* clean Mo(110) surface, band of the Hf-Cl stretch of Cl bonded to Hf (one mode per cell) at the reacting site after the step HfCl4 → HfCl3* + Cl*, simulation cell of 1.1 nm²: r2SCAN+rVV10 (remark: the product may have lower forms) mean length of the bonds involved in the stretch 2.334 Å, Cartesian harmonic force constant k coupling the two atoms along their bond 13.3 eV/Å²
* α-cristobalite SiO2(101) with 4.9 NH2 per nm², reaction N-H* + SiCl4 → N-SiCl3* + HCl (first ligand exchange), 1.63 nm² cell: HSE06-D3(BJ)//r2SCAN+rVV10 (remark: r2SCAN+rVV10 missed its lab check on barriers; the surface is metastable, as it has a lower form) barrier height ΔE‡ referenced to the adsorbed reactant state 0.29 eV, transition-state energy relative to the separated reactants -0.24 eV, transition-state energy relative to the adsorbed products 0.18 eV, maximum rise in energy from any state to a later one on the full reaction and desorption profile 0.31 eV
* bare AlN(10-10), surface Al atom (bonded to 4 N, and to Ga of the adsorbate; 1.0 Å below the adsorbate-free surface's top heavy atom) beside reacted GaMe3 (split into CH3Ga (on Al and N) and 2 × CH3 (on Al)), coverage 1.08 per nm²: PBEsol ΔSCF on r2SCAN+rVV10 geometries (remark: its lab check passed, but had no case like this; its calibration, in a metal, may not carry over; other products may be lower) Al 2p3/2 BE (vs. E_vac of the adsorbate-free surface, one-point calibration to experiment) 77.48 eV
* Ir (space group Fm3̄m, no. 225), freestanding (111) thin film (t = 2.22 nm), number of atomic layers N = 10: PBEsol on rescaled r2SCAN geometries (remark: this method missed its lab check on elements' work functions) WF 5.66 eV
* the gas-phase ion-pair formation e⁻ + RhCp(NH3) → Rh(NH3)⁺ + Cp⁻ + e⁻: r2SCAN-D4//ωB97X-D3(BJ) (remark: not checked against measurements) thermochemical threshold at 0 K 7.89 eV
* a-In–Ga–Zn–O with cation ratio In:Ga:Zn = 2:1:2, O atom (bonded to 2 In, 1 Ga and 1 Zn; 4.00 Å from the defect) at interstitial H (charge +1; as a hydroxyl; nearest metals In at 2.6 Å, In at 2.7 Å, Zn at 2.7 Å, Zn at 2.8 Å and Zn at 3.0 Å): LAK on r2SCAN geometries (remark: such values missed their lab check; a learned potential made the glass; the sign means little, as η is near 1) ¹⁷O quadrupolar coupling constant C_Q 1.08 MHz
* (0001)-oriented 4H-SiC whose topmost Si atoms each carry one OH, reaction O-H* + MoOCl4 → O-MoCl4(OH)*, at a gas pressure of 10 Pa, in a 0.98 nm² simulation cell: transition-state theory on rev-vdW-DF2//r2SCAN+rVV10 (remark: this method missed its lab check on sticking probabilities; a lower path may exist; an electron probably moves on adsorption; on the hexagonally stacked one of this polytype's two terraces; with estimated vibrations) decadic logarithm of the rate coefficient in s⁻¹ for reaction out of the adsorbed state at 250 °C -0.2
* an O vacancy with added H and F near the interface of amorphous HfO2 on amorphous InGa3Zn2O8, 0.7 Å into the amorphous InGa3Zn2O8 from interface 1: HSE06 (remark: one site in one model) integrated spin density in charge state +2 0.00 μB